Computed values

reaction WHF2(g) → WF2(g) + H(g) / B2GP-PLYP-D3(BJ)//ωB97X-D3(BJ) (remark: not checked against measurements; a ground state's spin is unsure) / 0 K bond dissociation energy 2.44 eV
bond breaking in a free SbBr molecule to give neutral Sb and Br atoms / PBE0-D3(BJ)//ωB97X-D3(BJ) (remark: not checked against measurements) / 0 K bond dissociation energy 2.71 eV
bond scission in a free AlH2(NH2) molecule to form AlH2 and NH2 / CCSD(T)//ωB97X-D3(BJ) (remark: not checked against measurements) / 0 K bond dissociation energy 4.68 eV
reaction WF3Cl2(g) → WF2Cl2(g) + F(g) / PBE0-D3(BJ)//ωB97X-D3(BJ) (remark: not checked against measurements) / 0 K bond dissociation energy 4.73 eV
the gas-phase dissociation RhF5 → RhF4 + F / r2SCAN-D4//ωB97X-D3(BJ) (remark: not checked against measurements) / 0 K bond dissociation energy 1.85 eV
gas-phase dissociation CH2FCH=CH2 → C2H3 + CH2F, parent molecule: 3-fluoropropene / B2GP-PLYP-D3(BJ)//ωB97X-D3(BJ) (remark: not checked against measurements) / 0 K bond dissociation energy 4.27 eV
gas-phase dissociation TiCl3(NEtMe) → TiCl2(NEtMe) + Cl / B2GP-PLYP-D3(BJ)//ωB97X-D3(BJ) (remark: not checked against measurements) / 0 K bond dissociation energy 4.36 eV
reaction ZrOCl(g) → ZrCl(g) + O(g) / B2GP-PLYP-D3(BJ)//ωB97X-D3(BJ) (remark: not checked against measurements; a ground state's spin is unsure) / 0 K bond dissociation energy 8.07 eV
gas-phase dissociation TaCl4(OPh) → TaCl4 + OPh / r2SCAN-D4//ωB97X-D3(BJ) (remark: not checked against measurements) / 0 K bond dissociation energy 3.28 eV
bond scission in a free GaH2(NH2) molecule to form GaH2 and NH2 / B2GP-PLYP-D3(BJ)//ωB97X-D3(BJ) (remark: not checked against measurements) / 0 K bond dissociation energy 3.99 eV
reaction SiCl3(NCO)(g) → SiCl2(NCO)(g) + Cl(g) / ωB97M-V//ωB97X-D3(BJ) (remark: not checked against measurements) / 0 K bond dissociation energy 4.83 eV
bond scission in a free CoI(CO)3 molecule to form CoI(CO)2 and CO / ωB97M-V//ωB97X-D3(BJ) (remark: not checked against measurements; a ground state's spin is unsure) / 0 K bond dissociation energy 0.85 eV